Calculated properties

compound & symmetry & system & theory & remark & result \\
\hline
monoclinic ZrO2 & P21/c & C on O's site next to Hf on Zr's site & HSE06 hybrid DFT & - & ε(+4/+3) − E$_v$ 2.60 eV; E$_c$ − ε(+4/+3) 2.61 eV; ε(+3/+1) − E$_v$ 2.94 eV; E$_c$ − ε(+3/+1) 2.27 eV; ε(+1/-2) − E$_v$ 2.95 eV; E$_c$ − ε(+1/-2) 2.25 eV \\
CsTa3O12Se2 & P-3m1 & H(i) & r2SCAN with HSE06 band edges & further charges may be stable & ε(+1/-1) − E$_v$ 3.99 eV; E$_c$ − ε(+1/-1) 0.15 eV \\
xenotime YPO$_4$ & - & Ni on the Y site & r2SCAN with HSE06 band edges & - & ε(-2/-3) − E$_v$ 7.22 eV; E$_c$ − ε(-2/-3) 0.60 eV \\
YCuSe2 & P2/m & N on Se's site, site 2n at 0.26 0.5 0.17 & r2SCAN with HSE06 band edges & - & ε(0/-1) − E$_v$ 0.03 eV; E$_c$ − ε(0/-1) 1.58 eV \\
wurtzite BeTe & - & N on the Te site & HSE06 hybrid DFT & - & ε(0/-1) − E$_v$ 0.12 eV; E$_c$ − ε(0/-1) 2.80 eV \\
SrLuCuS3 & Cmcm & Mg on Cu's site & HSE06 hybrid DFT & - & ε(+1/0) − E$_v$ 2.23 eV; E$_c$ − ε(+1/0) 0.04 eV \\
Sr$_4$O(SeO$_3$)Se$_2$ & Pm & Cl on the O site, site 1b, x/a = 0.67, y/b = 0.5, z/c = 0.33 & DD-RSH-CAM & - & ε(+1/-1) − E$_v$ 3.03 eV; E$_c$ − ε(+1/-1) 1.16 eV \\
β-Ba$_2$TiO$_4$ & - & Cr on the Ti site & HSE06 hybrid DFT & further charges may be stable & ε(+2/+1) − E$_v$ 1.47 eV; E$_c$ − ε(+2/+1) 4.29 eV; ε(+1/0) − E$_v$ 2.42 eV; E$_c$ − ε(+1/0) 3.35 eV; ε(0/-1) − E$_v$ 4.40 eV; E$_c$ − ε(0/-1) 1.37 eV \\
2H-WSe2 & P63/mmc & Cl on Se's site next to Re on W's site & r2SCAN meta-GGA & - & ε(+2/+1) − E$_v$ 0.09 eV; ε(+1/0) − E$_v$ 0.57 eV \\
2H-WS$_2$ & P6$_3$/mmc & defect pair of Re on the W site and a vacant W site & HSE06 hybrid DFT & Re_W–v_W(-3) may not be converged & ε(-2/-3) − E$_v$ 1.48 eV; E$_c$ − ε(-2/-3) 0.02 eV \\
GaAs & - & defect pair of B on the Ga site and a vacant As site & HSE06 hybrid DFT & B_Ga–v_As can rearrange into a lower defect & ε(+3/+1) − E$_v$ 0.11 eV; E$_c$ − ε(+3/+1) 1.23 eV \\
Ag$_2$SnSeS$_2$ & Cmc2$_1$ & vacant Ag site & r2SCAN+rVV10 with HSE06 band edges & - & ε(0/-1) − E$_v$ 0.07 eV; E$_c$ − ε(0/-1) 0.97 eV \\